Calculated properties

Q: What does r2SCAN+rVV10 give for a neutral Bi atom on Ge's site in hydrogen-terminated Ge(001)-2×1 surface (in-plane supercell area 1.28 nm²) (remark: a structure isn't fully relaxed)?
A: The mean distance from Bi in the second atomic layer to its bonded host neighbours is 2.74 Å.